Computed values

Y3AlO6 (Cmc21) | r2SCAN meta-GGA | square root of the per-axis mean-square displacement (MSD) of Y at 0 K 0.034 Å | square root of the per-axis mean-square displacement (MSD) of Al at 0 K 0.043 Å | square root of the per-axis mean-square displacement (MSD) of O at 0 K 0.054 Å
K2ZrGe2O7 (#15) | r2SCAN meta-GGA | square root of the per-axis mean-square displacement (MSD) of K at 0 K 0.063 Å | square root of the per-axis mean-square displacement (MSD) of Zr at 0 K 0.034 Å | square root of the per-axis mean-square displacement (MSD) of Ge at 0 K 0.036 Å | square root of the per-axis mean-square displacement (MSD) of O at 0 K 0.062 Å
disodium sulfite (#147) | r2SCAN meta-GGA | square root of the per-axis mean-square displacement (MSD) of Na at 0 K 0.069 Å | square root of the per-axis mean-square displacement (MSD) of S at 0 K 0.048 Å | square root of the per-axis mean-square displacement (MSD) of O at 0 K 0.071 Å
LaNiSi2 (#63) | r2SCAN meta-GGA | square root of the per-axis mean-square displacement (MSD) of La at 0 K 0.033 Å | square root of the per-axis mean-square displacement (MSD) of Ni at 0 K 0.042 Å | square root of the per-axis mean-square displacement (MSD) of Si at 0 K 0.051 Å